Simulation summary

- polar orthorhombic hafnium(IV) oxide [Pca2_1], carbon–zirconium complex (C(O)–Zr(Hf)), charge -1, spin 1/2, on the O site with 4 Hf at a mean 2.18 Å, about C1 symmetry, nucleus: O with 3 Hf at 2.14 to 2.22 Å and 1 Zr at 2.27 Å, 2.53 Å from the atom with the most spin: HSE06 (remark: this charge is never the stable one; the electron may be partly the host's own) principal ¹⁷O hyperfine value (smallest in size) -16.2 MHz, principal ¹⁷O hyperfine value (middle in size) -16.3 MHz, principal ¹⁷O hyperfine value (largest in size) -42.8 MHz, core-polarization part of the isotropic ¹⁷O hyperfine coupling 6.78 MHz
- α-aluminum(III) oxide [R-3c], germanium–lanthanum complex (Ge(Al)–La(Al)), charge +2, spin 1/2, about C1 symmetry, nucleus: O with 4 Al at 1.88 to 2.24 Å and 1 O at 2.09 Å, with the most spin: HSE06 principal ¹⁷O hyperfine value (smallest in size) 29.8 MHz, principal ¹⁷O hyperfine value (middle in size) 30.0 MHz, principal ¹⁷O hyperfine value (largest in size) -235 MHz, core-polarization part of the isotropic ¹⁷O hyperfine coupling 74.6 MHz
- monoclinic zirconium(IV) oxide, germanium–vacancy complex (Ge(Zr)–V(O)), charge -1, spin 1/2, on the O site with 3 Zr at a mean 2.09 Å, about C1 symmetry, nucleus: O with 3 Zr at 2.06 to 2.16 Å, 2.76 Å from the atom with the most spin: HSE06 principal ¹⁷O hyperfine value (smallest in size) -10.2 MHz, principal ¹⁷O hyperfine value (middle in size) -10.3 MHz, principal ¹⁷O hyperfine value (largest in size) -14.5 MHz, core-polarization part of the isotropic ¹⁷O hyperfine coupling 0.72 MHz
- hafnium zirconate (HfZrO4) [Pc], substitutional cobalt impurity at the hafnium site, polar orthorhombic phase, Hf and Zr in alternate (001) planes, charge -1, spin 2, about C1 symmetry, nucleus: O with 2 Zr at 2.09 to 2.22 Å, 1 Co at 2.22 Å and 1 Hf at 2.23 Å, 2.22 Å from the atom with the most spin: HSE06 principal ¹⁷O hyperfine value (smallest in size) -5.65 MHz, principal ¹⁷O hyperfine value (middle in size) -6.20 MHz, principal ¹⁷O hyperfine value (largest in size) -16.5 MHz, core-polarization part of the isotropic ¹⁷O hyperfine coupling 2.59 MHz
- magnesium monoxide (MgO) [Fm-3m], scandium–vacancy complex (Sc(Mg)–V(Mg)), charge 0, spin 1/2, about Cs symmetry, nucleus: O with 6 Mg at 2.08 to 2.14 Å, 2.94 Å from the atom with the most spin, mean of 2 alike: HSE06 (remark: HSE06, which gave the structure, may spread the hole too far) principal ¹⁷O hyperfine value (smallest in size) 2.80 MHz, principal ¹⁷O hyperfine value (middle in size) 2.83 MHz, principal ¹⁷O hyperfine value (largest in size) -12.0 MHz, core-polarization part of the isotropic ¹⁷O hyperfine coupling 3.95 MHz
- beta-gallium sesquioxide, substitutional technetium impurity at the gallium site, charge +3, spin 1/2, on the Ga site with 4 O at a mean 1.84 Å, about Cs symmetry, nucleus: O with 1 Tc at 1.73 Å and 2 Ga at 2.19 to 2.20 Å, 1.73 Å from the atom with the most spin: HSE06 principal ¹⁷O hyperfine value (smallest in size) 8.43 MHz, principal ¹⁷O hyperfine value (middle in size) 8.80 MHz, principal ¹⁷O hyperfine value (largest in size) -40.1 MHz, core-polarization part of the isotropic ¹⁷O hyperfine coupling 9.90 MHz
- cubic yttrium sesquioxide, germanium–nitrogen complex (Ge(Y)–N(O)), charge +3, spin 1/2, on the Y site with 6 O at a mean 2.28 Å, about C1 symmetry, nucleus: O with 1 Ge at 1.94 Å and 3 Y at 2.34 to 2.40 Å, 2.87 Å from the atom with the most spin: HSE06 principal ¹⁷O hyperfine value (smallest in size) -3.94 MHz, principal ¹⁷O hyperfine value (middle in size) -4.06 MHz, principal ¹⁷O hyperfine value (largest in size) -14.2 MHz, core-polarization part of the isotropic ¹⁷O hyperfine coupling 2.53 MHz
- antiferrodistortive strontium titanium trioxide, substitutional chromium impurity at the titanium site, charge -1, spin 3/2, about C1 symmetry, nucleus: O with 1 Ti at 1.87 Å, 1 Cr at 1.98 Å and 3 Sr at 2.67 to 2.76 Å, 1.98 Å from the atom with the most spin, mean of 3 alike: HSE06 (remark: some of the distortion may be the host's own; its structure isn't quite that of the measured centre) principal ¹⁷O hyperfine value (smallest in size) 2.37 MHz, principal ¹⁷O hyperfine value (middle in size) 2.51 MHz, principal ¹⁷O hyperfine value (largest in size) 4.66 MHz, core-polarization part of the isotropic ¹⁷O hyperfine coupling 0.01 MHz
- rutile titanium(IV) oxide, aluminum–hydrogen complex (Al(Ti)–H(i)), charge -1, spin 1/2, about C1 symmetry, nucleus: O with 3 Ti at 1.87 to 2.03 Å, 2.03 Å from the atom with the most spin, the higher in isotropic coupling's size of 2 such: HSE06 principal ¹⁷O hyperfine value (smallest in size) 0.61 MHz, principal ¹⁷O hyperfine value (middle in size) 7.66 MHz, principal ¹⁷O hyperfine value (largest in size) 9.23 MHz, core-polarization part of the isotropic ¹⁷O hyperfine coupling -1.10 MHz